Simulation summary

formula; symmetry; case; theory; remark; lower end of the stable charge-state range [e]
Si₂CN₄; Aea2; Ta-on-Si substitution (Ta_Si); HSE06; "the carriers may be the host's own; a charge may not be stable; a further charge may be stable; this method missed its lab check"; -2
zinc blende CdS; -; Ir-on-Cd substitution (Ir_Cd); HSE06; -; 0.00
C-type Sc₂O₃; -; Ni in an interstitial position (Niᵢ); DD-RSH-CAM; "a lower state may be missing; a further charge may be stable; this method missed its lab check"; 0.00
Zn₄SeS₃; P4̄3m; B-on-Se substitution (B_Se), ordered phase of the alloy; HSE06; a further charge may be stable; -2
Al₄Sb₃As; P4̄3m; F-on-As substitution (F_As), ordered phase of the alloy; DD-RSH-CAM; "a charge may not be stable; a further charge may be stable"; -2
GaAl3P4; P-43m; interstitial Mo, an ordered alloy; DD-RSH-CAM; "a lower state may be missing; a further charge may be stable; this method missed its lab check"; 0.00
Ge₄SeS₃; P1̄; Sb-on-S substitution (Sb_S), chemically ordered alloy, 2i site, 3 Ge neighbors, mean bond length 2.44 Å; HSE06; "a further charge may be stable; not checked against measurements"; -1
hafnium zirconium oxide (HfZrO₄); P1̄; Rh-on-Zr substitution (Rh_Zr), ordered phase of the alloy; r2SCAN with HSE06 band edges; "a charge may not be stable; the carriers may be the host's own; a further charge may be stable"; -5
indium aluminum nitride (InAl₇N₈); Cm; Mn in an interstitial position (Mnᵢ), ordered phase of the alloy; r2SCAN with HSE06 band edges; "a lower state may be missing; a further charge may be stable"; 0.00
zinc blende AlP; -; vanadium-on-Al substitution; r2SCAN with HSE06 band edges; "a charge may not be stable; this method missed its lab check"; -1
alpha-AlF3; R-3c; vanadium (V, which isn't a vacancy) on Al's site; r2SCAN with HSE06 band edges; "a further charge may be stable; this method missed its lab check"; -1
cubic BAs; -; Rh-on-B substitution (Rh_B); HSE06; -; -1